Calculated properties

- GeSi2O6 [C2], neutral O vacancy (site 2 of 3), 36-atom cell, from the pure elements: SevenNet-l3i5 (machine-learned potential) defect formation energy 5.51 eV